compound & symmetry & case & method & remark & result \\
\hline
rock-salt lead selenide & - & tantalum in an interstitial position (Ta$_{i}$) & DD-RSH-CAM & this charge state isn't settled & nearest-neighbour Ta–Se distance, charge state +5 2.44 Å; nearest-neighbour Ta–Se distance, charge state +4 2.45 Å \\
Rh on one Si site 5.4 Å below the Si-terminated C49-TiSi$_{2}$(021) surface & - & setting with a < c < b & RPBE on rescaled rev-vdW-DF2 geometries & the same calculation in rev-vdW-DF2 missed its lab check on pure metals; the real surface would probably be partly covered by its own adatoms & E$_{sub}$ (Rh replacing Si, solid Rh and Si as references) 0.56 eV \\
gaseous CF3CH=CF2 & - & name: 1,1,3,3,3-pentafluoropropene & G0W0@ωB97X-D3(BJ)//ωB97X-D3(BJ) & not checked against measurements & binding energy of occupied level 10, counted from the highest, with levels of like energy grouped 20.3 eV; binding energy of occupied level 11, counted from the highest, with levels of like energy grouped 20.8 eV; binding energy of occupied level 12, counted from the highest, with levels of like energy grouped 22.5 eV; binding energy of occupied level 13, counted from the highest, with levels of like energy grouped 24.1 eV; binding energy of occupied level 14, counted from the highest, with levels of like energy grouped 26.9 eV; binding energy of occupied level 15, counted from the highest, with levels of like energy grouped 38.4 eV \\
gaseous Cr(CO)5(OH2) & - & name: aquapentacarbonylchromium & ωB97M-V without VV10//ωB97X-D3(BJ) & - & permanent dipole moment (PDM) 5.09 D \\
bare (10$\bar{1}$0) surface of wurtzite ZnO & - & recoil ejection of Zn from the surface, Zn atom 0.34 Å below the topmost atom, with 3 Zn-O bonds to the surface, recoil along the outward surface normal, 1.34 nm² cell, 0 K & PBEsol on r2SCAN geometries & not checked against measurements & unrelaxed removal energy of neutral Zn (all atoms fixed) 6.28 eV \\
HfZrO4 & Pc & Au on Hf's site, net spin 0 μB at charge -1 and 1 μB at charge -2 & DD-r2SCAN + one-dimensional multiphonon theory with HSE06 coupling & such values missed their lab check badly, and real capture can be far faster & direct MPE electron capture cross section at 300 K (initial charge -1) 5.6e-22 cm² \\
W2C & P-31m & dissolved Mn, rich limits set by the pure elements or spontaneous vacancies, ignoring other compounds & PBEsol on r2SCAN geometries & not checked against measurements; this route is in doubt & equilibrium interstitial diffusion activation energy Q in the W-rich limit, measured from its lowest-energy site 4.64 eV; equilibrium interstitial diffusion activation energy Q in the C-rich limit, measured from its lowest-energy site 4.75 eV \\
NH$_{2}$/NH-terminated β-Si$_{3}$N$_{4}$(0001) (6.0 NH$_{2}$ nm⁻², 6.0 NH nm⁻²) & - & reaction N-H* + FeCp2 → N-Fe(C5H5)* + CpH (first ligand exchange), slab model with a 1.50 nm² lateral cell & RPBE//r2SCAN+rVV10 & r2SCAN+rVV10 missed its lab check on barriers; a spin crossing wasn't calculated; its electronic state is in doubt & E$_{a}$ (relative to the adsorbed state) 3.75 eV; ΔE$_{TS}$ with reactants at infinite separation as reference 3.99 eV; reverse barrier height with respect to the products in their adsorbed state 1.45 eV; overall activation energy, largest rise from any state to a later one, with desorption included 3.99 eV \\
earliest transition state on the aqueous H$_{2}$O$_{2}$ oxidation path of the Si-Si bond of the silicon cluster SiF$_{3}$-SiH$_{2}$SiH$_{3}$ & - & 3 further explicit waters, etchant at 1 mol/L, multistep oxidation; at this point: Si-O forms & B3LYP-D4/C-PCM & - & length of the Si–Si bond to the leaving group 2.336 Å; absolute value of the imaginary frequency 113 cm⁻¹; incipient Si–O bond length 2.256 Å; angle between the forming bond and the leaving-group bond 83 ° \\
amorphous In-Ga-Zn-O (In:Ga:Zn = 3:2:1) & - & Ga atom (bonded to 4 O; 3.42 Å from the defect) at an O vacancy holding two H (charge 0; as two H on metals; the missing O was bonded to 1 In, 1 Ga and 1 Zn; nearest metals Ga at 1.8 Å, Zn at 1.9 Å, In at 2.2 Å, Ga at 3.2 Å and Ga at 3.5 Å) & r2SCAN meta-GGA & not checked against measurements; a learned potential made the glass; with the core hole its sign may differ & Ga 1s binding energy shift in the initial-state approximation, relative to the Ga mean in the pristine film 0.11 eV; Ga 1s BE shift (initial state only, same atom, defective minus pristine) -0.24 eV \\
Al$_{8}$As$_{7}$Sb & F$\bar{4}$3m & aluminum-site boron (B$_{Al}$), ordered alloy, 16e Wyckoff site, As3Sb1 coordination, average bond length 2.49 Å, defect-favouring growth limit, μ_B = -0.12 eV and μ_Al = -0.54 eV referenced to the pure elements & r2SCAN with HSE06 band edges & not checked against measurements & E$_{form}$ at the VBM (q = 0) 1.52 eV; formation energy for E$_{F}$ in the middle of the band gap 1.52 eV \\
bare tetragonal SrTiO3(001), SrO-ended & - & ordered monolayer of the phosphonic acid C6H7O3P (R-PO(OH)2 → RPO3H* + H*, R = phenyl, H* on a surface anion), 4.95 molecules per nm², 3 per cell & rev-vdW-DF2 & - & avg. no. of bonds to substrate 4 per molecule; mean d(O_mol–Sr_surf) 2.76 Å \\
Rh & Fm-3m & randomly placed Ti atoms on Rh sites, 5.8 per 100 lattice sites & r2SCAN on PBEsol geometries & - & N(E$_{F}$) 1.1 states/(eV atom) \\
F-terminated Si(111) (one F per top Si atom) with 6.9 F per nm² additionally adsorbed & - & reaction HF(g) → F(surface) + 1/2 H2(g), periodic surface cell, 1.15 nm² in area & HSE06//r2SCAN+rVV10 & r2SCAN+rVV10 missed its lab check on metals; a rebuilt layer, which a real surface needn't reach & mean ΔE$_{rxn}$ from zero up to this coverage -0.87 eV \\
hafnium silicate (HfSiO$_{4}$) & I4$_{1}$/amd & fluorine–nitrogen defect pair (F$_{O}$–N$_{O}$), charge 0, atom: N with 1 Si at 1.62 Å and 2 Hf at 2.08 to 2.13 Å, part of the defect & PBEsol ΔSCF on r2SCAN geometries & such values missed their lab check & N 1s core-level binding energy shift relative to substitutional N on the O site in charge state -1 0.72 eV \\
first intermediate in the aqueous cleavage of the Si-H bond of Si(OH)3-H by water (helped by NH3) & - & 3 further explicit waters, etchant at 1 mol/L, associative path; at this point: adduct & B3LYP-D4/C-PCM & - & Si–H_LG distance (LG: leaving group) 1.543 Å \\